Simulation summary

Calculations on KTlGeO4 [P21/m] with r²SCAN yield an average volume of potassium atoms by Bader partitioning of 21.0 Å^3, an average volume of thallium atoms by Bader partitioning of 16.4 Å^3, an average volume of germanium atoms by Bader partitioning of 8.1 Å^3 and an average volume of oxygen atoms by Bader partitioning of 16.8 Å^3.